Computed values

| Formula | Symmetry | Case | Method | Result |
|---|---|---|---|---|
| trigonal Be$_4$Si$_3$BC$_3$N | P3m1 | $\mathrm{H_{i}}$ | r²SCAN, against HSE06's band edges | donor CTL below the CB minimum 0.74 eV; acceptor CTL w.r.t. VBM 0.30 eV; distance of the deepest charge transition level from the closer band edge 0.30 eV; E$_f$(H_i⁺, E$_F$ = E$_{VBM}$) 2.24 eV |
| Tl3Nb4O12 | R-3m | - | r²SCAN | enthalpy of formation -2.3 eV per atom |